DFT results

compound, space group, case, functional, remark, result
ScSeS, #12, -, vdW-DF3-opt2, doubtful: the gap is so narrow that the bands may be crossed or inverted, calculated minimum direct band gap 0.807 eV
Hf₂Ti₃Rh, #166, "Hf_Rh (q = 0) defect, 24-atom supercell, referenced to the pure elements", PET-OMAD-S (machine-learned potential), -, formation energy 3.0 eV
Hf5FeSb2, C2/c, -, DFT-LDA, -, electronic DOS in a window of about ±0.4 eV centered on the Fermi energy 1.001 states/eV per atom
Co₃Cu₂Al₈(110) surface, #65, d_slab = 13.1 Å, r²SCAN+rVV10, -, surface energy per unit area 1.7 J/m2
Hg2Zn3Se2Te3, R3m, -, Stillinger-Weber (force field), -, elastic stiffness c44 19.82 GPa; Hill-averaged Poisson ratio 0.328; polycrystalline longitudinal sound velocity 3.465 km/s; isotropic aggregate VS 1.752 km/s; elastic Debye temperature θD 192.0 K
H2Cu3O2F4, P21/c, "neutral O vacancy, 44-atom cell", HSE, not the ground state; doubtful, calculated largest spacing between adjacent energy levels near the Fermi level 0.681 eV
Ti₄AuN₃, #194, "B_N defect (site 2 of 2), 16.7% B-doped", r²SCAN, -, electronic DOS in a window of about ±0.4 eV centered on the Fermi energy 0.481 states/eV per atom
MoIr₇, #225, -, r²SCAN+rVV10, -, electronic DOS in a window of about ±0.4 eV centered on the Fermi energy 0.737 states/eV per atom
Ti₄CrGa₃(100) surface, #139, d_slab = 10.7 Å, r²SCAN, -, electronic DOS in a window of about ±0.2 eV centered on the Fermi energy 0.751 states/eV per atom
RuZnO₄(001) surface, #13, d_slab = 5.0 Å, DFT-LDA, -, work function 6.0 eV
CrAuSe₄, #10, "Mo_Cr defect, 1 out of 4", r²SCAN, -, ΔE_sub 1.1 eV
CsLiSnCl6, P312, "(11-20) surface, 9.8 Å film", HSE, -, surface energy per unit area 0.2 J/m2
Sc₈CN₃S₃, #166, -, HSE, -, electronic DOS in a window of about ±0.4 eV centered on the Fermi energy 0.278 states/eV per atom
NpSeO5, P21/m, -, rVV10, -, formation enthalpy -2.0 eV per atom
ZrCoNiZn(110) surface, #216, d_slab = 8.5 Å, r²SCAN, -, surface energy per unit area 1.8 J/m2
Mg₁₄InSn, #123, -, WC, -, electronic DOS in a window of about ±0.4 eV centered on the Fermi energy 0.409 states/eV per atom
Nb4Mo, I4/m, -, SevenNet-l3i5 (machine-learned potential), -, formation enthalpy -0.1 eV per atom
ordered Hg₀.₆Zn₀.₄Se, #8, -, HSE, -, calculated largest spacing between adjacent energy levels near the Fermi level 0.621 eV; calculated energy gap between occupied and unoccupied states 0.621 eV
CuCNSe, #160, -, HSE, -, harmonic average of the effective mass of holes over crystal directions 0.534 mₑ
LaPd₂Hg₂, #69, -, GGA-PBEsol, -, average volume per atom 22 Å3/atom
Sc2GeSe, R-3m, "(10-10) surface, 6.6 Å film", GGA-PBEsol, -, work function 3.8 eV
Sr₂SiCN₄, #12, -, r²SCAN, -, length of lattice vector a 11.32 Å; cell parameter along the b axis 4.014 Å; lattice parameter c 6.721 Å
Na₂AcBiSe₄, #10, "Oᵢ (q = 0) defect, 32-atom supercell, referenced to the pure elements", r²SCAN, -, formation energy -0.9 eV
ZrSn3S6Te2, Cm, "P substituting for S (site 2 of 4), 1 in 12", r²SCAN, -, length of lattice vector a 13.06 Å; cell parameter along the b axis 8.008 Å; lattice parameter c 7.337 Å; mean dopant–neighbour distance over the 3 closest atoms 2.578 Å; relative change in mean atomic volume 0.003 %